Simulation summary

According to HISS, a neutral Y interstitial in YIrZn (space group P31m) (27-atom cell) (remark: doubtful: a label or description may not fit the structure that was computed) has an electronic density of states near the Fermi level (within about 0.4 eV) of 0.426 states/eV per atom.
At the DFT-LDA level, an antimony-on-tin substitution (site 2 of 3) in ordered Sn0.5Ge0.5 (space group P-1, #2) (1 in 12) shows an electronic density of states near the Fermi level (within about 0.4 eV) of 0.177 states/eV per atom.
According to HSE06 hybrid DFT, La6Sc3Pd2Ir10Sb9 (space group P2, #3) (far pair) has an electronic density of states near the Fermi level (within about 0.4 eV) of 0.421 states/eV per atom.
According to vdW-DF-cx, a zinc-on-arsenic substitution in LaPtAs (space group P6_3/mmc, #194) (1 in 12) has an electronic density of states near the Fermi level (within about 0.4 eV) of 0.355 states/eV per atom.
At the TM level, Sb substituting for Ge (site 4 of 4) in Sn5Ge7 (space group P-4m2) (1 in 14) shows an electronic density of states near the Fermi level (within about 0.4 eV) of 0.236 states/eV per atom.
At the r2SCAN meta-GGA level, LaZr7Si4 (space group C2, #5) (middle pair) shows an electronic density of states near the Fermi level (within about 0.4 eV) of 0.632 states/eV per atom and an energy change ΔE on forming the pair from isolated defects of -0.184 eV.
According to WC, a molybdenum-on-cobalt substitution in CoNiSi (space group Pnma, #62) (12.5% Mo) has an electronic density of states near the Fermi level (within about 0.4 eV) of 0.843 states/eV per atom.
At the DFT (PBEsol) level, Al substituting for In (4-fold site) in In5S8 (space group I-4m2) (1 in 10) shows an electronic density of states near the Fermi level (within about 0.4 eV) of 0.639 states/eV per atom.
At the HSE06 hybrid DFT level, a sulfur-on-arsenic substitution in Cu2HfAs2 (space group P-3m1, #164) (1 in 18) shows an electronic density of states near the Fermi level (within about 0.4 eV) of 0.164 states/eV per atom.
According to vdW-DF-C09, GeSi3C3Sn (space group Pm, #6) has an electronic density of states near the Fermi level (within about 0.4 eV) of 0.091 states/eV per atom.
At the r2SCAN meta-GGA level, a tungsten-on-nickel substitution (site 1 of 2) in trilayer nickelate La438 (1 in 6) shows an electronic density of states near the Fermi level (within about 0.4 eV) of 0.137 states/eV per atom, a spin polarization near the Fermi level of -3.30 % and a M_tot per cell of 7.282 Bohr magnetons.
At the HSE06 hybrid DFT level, Pd5InGe (space group P4/mmm, #123) shows an electronic density of states near the Fermi level (within about 0.4 eV) of 0.249 states/eV per atom.
At the r²SCAN+SOC level, a lanthanum-on-barium substitution in Ba3Pt4Sn4 (space group I-42m, #121) (1 in 9) shows an electronic density of states near the Fermi level (within about 0.4 eV) of 0.571 states/eV per atom.
According to HISS, a cobalt-on-copper substitution in L12 AuCu3 (space group Pm-3m, #221) (1 in 24) has an electronic density of states near the Fermi level (within about 0.4 eV) of 0.215 states/eV per atom, a spin polarization near the Fermi level of -1.96 %, a M_tot per cell of 1.974 Bohr magnetons and a maximum spin magnetic moment on a single atom of 2.001 Bohr magnetons.
At the r²SCAN-L level, a neutral missing niobium atom (16-fold site) in Be3Nb (space group R-3m, #166) (48-atom cell) shows an electronic density of states near the Fermi level (within about 0.4 eV) of 0.352 states/eV per atom.
At the HSE06 hybrid DFT level, a platinum-on-nickel substitution in Ti5Ni4P4 (space group P-1, #2) (1 in 8) shows an electronic density of states near the Fermi level (within about 0.4 eV) of 0.450 states/eV per atom.